DFT results

Nb$_2$TiSiC$_4$ in P3m1, No. 156, shear strain of +1.5% between the [1$\bar{1}$00] and [0001] directions | DFT-r2SCAN | min. optical phonon freq. at Γ (imag. as negative) 86.80 cm⁻¹
Y$_2$ZnIn in P4/mmm, No. 123 | MACE-MPA-0 (machine-learned potential) | min. optical phonon freq. at Γ (imag. as negative) 90.59 cm⁻¹
MnPd2PtO6 in Cmmm | DFT-r2SCAN | min. optical phonon freq. at Γ (imag. as negative) 121.5 cm⁻¹
AuSi in Immm, No. 71 | AM05 | min. optical phonon freq. at Γ (imag. as negative) 29.46 cm⁻¹
Ti$_2$CuAg$_3$ in P$\bar{6}$m2, No. 187, +1.5% biaxial strain in (11$\bar{2}$0), no Poisson relaxation | EAM (force field) | min. optical phonon freq. at Γ (imag. as negative) -38.60 cm⁻¹
PtNiSi in P4$_2$/mmc, No. 131 | DFT (LDA) | min. optical phonon freq. at Γ (imag. as negative) 112.2 cm⁻¹
Cd4SeTe3 in I-42m | Stillinger-Weber (force field) | min. optical phonon freq. at Γ (imag. as negative) 78.66 cm⁻¹
In$_4$N$_2$PSb in P3m1, No. 156, (0001) biaxial strain, ε = -1% | CHGNet 0.3.0 (machine-learned potential) (remark: doubtful: it relaxed to a cell whose proportions differ from the given one's by over 8%) | min. optical phonon freq. at Γ (imag. as negative) 21.73 cm⁻¹
TiMoRu$_3$Co$_3$ in P4mm, No. 99 | PET-OMat-S (machine-learned potential) | min. optical phonon freq. at Γ (imag. as negative) 123.4 cm⁻¹
In$_2$Ga$_2$P$_3$As in R3m, No. 160 | DFT-PBEsol | min. optical phonon freq. at Γ (imag. as negative) 45.06 cm⁻¹ | directionally averaged lattice thermal conductivity κ$_L$ at 300 K 26.92 W m⁻¹ K⁻¹ | 300 K lattice thermal conductivity (LTC) transverse to the c axis 28.54 W m⁻¹ K⁻¹ | average lattice thermal conductivity of the isotopically pure crystal at 300 K 27.34 W m⁻¹ K⁻¹
Y$_2$GaSi$_2$ in Immm, No. 71 | DFT-HSE06 | min. optical phonon freq. at Γ (imag. as negative) 114.8 cm⁻¹
In3Ga4PAs6 in Cm | DFT-r2SCAN | min. optical phonon freq. at Γ (imag. as negative) 49.64 cm⁻¹
SrCa$_2$Tl$_2$As$_4$ in C2/m, No. 12 | DFT-PBEsol | min. optical phonon freq. at Γ (imag. as negative) 41.56 cm⁻¹
MgVO$_3$ in Cmcm, No. 63 | DFT-PBEsol | min. optical phonon freq. at Γ (imag. as negative) 89.45 cm⁻¹
CaTl2Cl4 in C2/m | DFT-PBEsol | min. optical phonon freq. at Γ (imag. as negative) 25.68 cm⁻¹ | mean clamped-ion dielectric constant 3.760 | static refractive index n(0) averaged over directions 1.939
YZr$_3$Al$_8$ in R3m, No. 160 | MACE-MPA-0 (machine-learned potential) | min. optical phonon freq. at Γ (imag. as negative) 102.4 cm⁻¹